Computed values

Al2AuAg (Pm, No. 6), 3/3 SL; LDA; calculated energy gap: 0.00 eV
TaSi (Pnma); LDA; calculated energy gap: 0.00 eV
InScAg2S4 (P2221, No. 17), 2/2 SL; HLE17; calculated energy gap: 2.10 eV
CsNaZn2As2 (P4mm); r2SCAN0; calculated energy gap: 1.65 eV
Co8VNbLu2 (P-4m2, No. 115), 1/1 SL; r²SCAN; calculated energy gap: 0.00 eV
Au3Mg (Pmmn, No. 59); HSE; calculated energy gap: 0.00 eV
Mn4Sc4Si3Ge (Pm, No. 6); r2SCAN+rVV10; calculated energy gap: 0.00 eV
Ti2Ir2SiGe (Pmn21); r2SCAN+rVV10; calculated energy gap: 0.00 eV
RuLaGe (P4/nmm, No. 129); AM05; calculated energy gap: 0.00 eV
MnCuNaTeSe (P3m1, No. 156), 2/2 SL; vdW-DF-C09; calculated energy gap: 0.26 eV
GaPt2Zr (P63/mmc, No. 194); HSE; calculated energy gap: 0.00 eV
CdMgRbCsSb2 (Pm, No. 6), 2/2 SL; HSE; calculated energy gap: 0.77 eV